Calculated properties

formula  space group  system  method  remark  result
Al4AsSb3(11-20) surface  R3m, no. 160  d_slab = 6.4 Å  PBE+D3(BJ)  -  ionization potential 5.03 eV
Zr2TiSnN4Cl4  Fmm2, no. 42  two-dimensional (2D) nanosheet, 1 ML  r2SCAN+D3(BJ)  -  electron affinity 5.06 eV
TaCo2  Fd-3m, no. 227  Au dopant on a Co site (Au_Co), sublattice concentration 1/16  PBE  doubtful: it includes the strain energy of another functional's geometry  substitution energy 1.43 eV
IrPtSi2(001) surface  P21/m, no. 11  d_slab = 18.3 Å  optB86b-vdW  -  theoretical band gap 0.00 eV
Ge2Sb2SeTe4  Cm, no. 8  -  r²SCAN  -  lattice constant a 13.59 Å; lattice constant b 6.017 Å; lattice constant c 9.602 Å; density 5.778 g/cm³; mean distance to the nearest neighbour 2.761 Å; β of the conventional cell 134.2 °
CoAl3  P4/mmm, no. 123  Mn dopant on a Co site (Mn_Co), sublattice concentration 1/8  LDA  doubtful: it includes the strain energy of another functional's geometry  substitution energy 1.24 eV
In2GaAl3P3As3(010) surface  Cm, no. 8  d_slab = 18.2 Å  PBEsol  -  electron affinity 4.24 eV
BaPbS2O6  P21/m, no. 11  -  PBEsol  -  volume 15.4 Å³ per atom
4H-Ge  P63/mmc, no. 194  ε_biaxial = -3%, strain plane (0001)  GFN1-xTB (tight binding)  -  theoretical gap between filled and empty levels 0.000 eV
Sn2GeSiO8  Pmmm, no. 47  -  rigid-ion Morse (force field)  -  elastic Debye temperature 675.4 K
GeTe  -  (11-20)-oriented film, roughly 10 Å in thickness, outermost Ge sites occupied by Pb  PBE0@PBE  doubtful: the step to a band edge, which was taken from another method's bands, may not hold here  theoretical smallest direct gap 1.182 eV
Ni2Al5  C2/m, no. 12  -  EAM (force field)  doubtful: it relaxed to a cell whose proportions differ from the given one's by over 8%  shear modulus (Hill average) 52.43 GPa; Young's modulus (Hill average) 138.0 GPa; Poisson's ratio (Hill average) 0.316; longitudinal speed of sound in a polycrystal 6.666 km/s; transverse speed of sound in a polycrystal 3.455 km/s; elastic Debye temperature 482.0 K